Calculated properties

KBa2O [Cmme], (001) surface | r2SCAN+rVV10 | vacuum work function 2.6 eV
La4Al3O10 [I4/mmm], (001) surface | r2SCAN | vacuum work function 2.8 eV
monoclinic NiIr3Si2 (nickel iridium silicide) [No. 11], (013) face, spin-unpolarized | r2SCAN | vacuum work function 5.2 eV
tetragonal ordered FeGe0.5Si0.5 [No. 123], (102) face, spin-unpolarized | r2SCAN+rVV10 | vacuum work function 4.9 eV
Pa2Os6B [Fm-3m], (110) surface | r2SCAN | vacuum work function 4.2 eV
tetragonal Sc4TaN5 (scandium tantalum nitride) [No. 87], (310) face | r2SCAN | vacuum work function 2.1 eV
trigonal V6C2N [No. 162], (2-1-12) face | r2SCAN | vacuum work function 3.8 eV
hexagonal intermetallic Nb2Fe3Co [No. 194], (10-12) face | r2SCAN | vacuum work function 4.0 eV
tetragonal Ni6SbTe2 [No. 119], (001) face, spin-unpolarized | r2SCAN+rVV10 | vacuum work function 4.3 eV
orthorhombic Ta2Si (tantalum silicide) [No. 62], (101) face | r2SCAN | vacuum work function 4.3 eV
Zr5AlPb2 [I4/mcm], (111) surface | r2SCAN | vacuum work function 3.8 eV
rhombohedral intermetallic Lu3Fe7Co2 [No. 166], (10-11) face | r2SCAN | vacuum work function 3.3 eV
L12 Ir3V, (221) face | r2SCAN | vacuum work function 4.9 eV
rhombohedral In2Ti5N3 (indium titanium nitride) [No. 166], (01-18) face | r2SCAN | vacuum work function 3.4 eV
orthorhombic V5GaC2 (vanadium gallium carbide) [No. 71], (013) face | r2SCAN+rVV10 | vacuum work function 4.0 eV
tetragonal CaNi4P2 (calcium nickel phosphide) [No. 136], (201) face, spin-unpolarized | r2SCAN | vacuum work function 3.9 eV
CaBi2 [Cmcm], (130) surface | r2SCAN+rVV10 | vacuum work function 3.7 eV
ScTi2Al5 [I4/mmm], (114) surface | r2SCAN | vacuum work function 4.2 eV
GdFeO3-type TiLaO3, (121) face | r2SCAN | vacuum work function 2.9 eV
D019 Fe3Sn [P63/mmc], (11-20) surface | r2SCAN | vacuum work function 4.2 eV
orthorhombic HfTi2N (hafnium titanium nitride) [No. 65], (021) face | r2SCAN | vacuum work function 3.5 eV
tetragonal WSi (tungsten silicide) [No. 129], (101) face | r2SCAN | vacuum work function 4.8 eV
orthorhombic intermetallic Nb3Pd [No. 65], (113) face | PBEsol | vacuum work function 4.4 eV
orthorhombic intermetallic Hf2ZrPb [No. 63], (010) face | r2SCAN | vacuum work function 4.2 eV
MnAu2 [I4/mmm], (211) surface | r2SCAN | vacuum work function 4.3 eV
monoclinic ZrFe3Si2 (zirconium iron silicide) [No. 12], (20-1) face | r2SCAN | vacuum work function 3.6 eV
Ca2Pd3 [R-3m], (0001) surface | r2SCAN+rVV10 | vacuum work function 2.3 eV
trigonal Y2N (yttrium nitride) [No. 164], (01-12) face | r2SCAN+rVV10 | vacuum work function 2.7 eV
Zr6ZnIn5 [Cmmm], (100) surface | r2SCAN | vacuum work function 3.9 eV
TiMo3 [Immm], (114) surface | r2SCAN | vacuum work function 4.1 eV
tetragonal intermetallic MnNiAl2 [No. 123], (110) face | r2SCAN | vacuum work function 4.6 eV
C15 W2Hf [No. 227], (111) face | r2SCAN | vacuum work function 3.1 eV